Simulation summary

formula	symmetry	method	atomic volume [Å³/atom]
orthorhombic Ca₂RuSbO₇	Imma, No. 74	HSE	12.3
monoclinic Li₆LaAs₃	P2/c, No. 13	r²SCAN	18.1
orthorhombic Y₂ZnRuO₆	P2₁2₁2₁, No. 19	r²SCAN	12.3
monoclinic RhVO₄	P2/c, No. 13	r²SCAN	9.9
rhombohedral MoAgAsS	R3m, No. 160	r2SCAN+rVV10	17.8
GaSnTaO6	P-1	r2SCAN+rVV10	11.0
tetragonal TiRu₂O₆	I4/mmm, No. 139	r²SCAN	9.2
YRhWO6	P21	r²SCAN	13.9
SrIn2WTe6	P-1	r²SCAN	35.6
monoclinic CaFe₈In₄V₂O₂₄	C2/m, No. 12	r2SCAN+U	12.1
tetragonal Cs₃MnCl₅	I4/mcm, No. 140	r2SCAN+U	35.4
SrTi2H6	P-1	r²SCAN	10.7